First-principles data

(Mg, Nb) co-doped BaZrO3 perovskite (1 Mg and 2 Nb on Zr sites per 8 f.u.), most stable configuration found, fully relaxed, P4/m symmetry, pseudocubic a ≤ b ≤ c; GGA-PBEsol (remark: the same calculation in PBEsol on the r2SCAN+rVV10 structure missed its lab check); optical permittivity along a: 5.00; optical permittivity along b: 5.00; optical permittivity along c: 5.03
rutile TiO2 supercell (16 formula units) with 1 Bi and 1 Ta substituting for Ti atoms, minimum-energy configuration among those examined, no residual stress, sp. gr. P1, rutile parent-cell axes (a ≤ b); PBEsol on r²SCAN+rVV10 geometries (remark: this method missed its lab check; the rutile cell can't hold a distortion that may lower it); optical permittivity along a: 7.33; optical permittivity along b: 7.33; optical permittivity along c: 8.59
8-formula-unit perovskite SrZrO3 cell containing 2 Sc in place of Zr and 1 vacant O site, most stable of the arrangements considered, mechanically free, symmetry Pm, pseudocubic a, b, c from shortest to longest; GGA-PBEsol (remark: the same calculation in PBEsol on the r2SCAN+rVV10 structure missed its lab check); optical permittivity along a: 4.52; optical permittivity along b: 4.55; optical permittivity along c: 4.56
anatase-phase TiO2 in which 1 Zn and 2 Sb replace Ti atoms in a cell of 16 formula units, lowest in energy of the arrangements tried, cell shape and volume relaxed, space group C2, parent anatase cell axes with a ≤ b; DFT-LDA (remark: the same calculation in PBEsol on the r2SCAN+rVV10 structure missed its lab check); optical permittivity along a: 6.17; optical permittivity along b: 6.17; optical permittivity along c: 5.80
rutile TiO2 supercell (16 formula units) with 1 Sr and 2 Ta substituting for Ti atoms, minimum-energy configuration among those examined, no residual stress, sp. gr. P1, rutile parent-cell axes (a ≤ b); GGA-PBEsol (remark: the same calculation in PBEsol on the r2SCAN+rVV10 structure missed its lab check; the rutile cell can't hold a distortion that may lower it); optical permittivity along a: 6.57; optical permittivity along b: 6.60; optical permittivity along c: 7.58